Simulation summary

According to BLYP, the (110) facet of Nb$_2$VMo (Fm$\bar{3}$m, cubic) (6.7 Å film) (remark: doubtful: it includes the strain energy of another functional's geometry) has a surface energy of 1.9 J/m^2.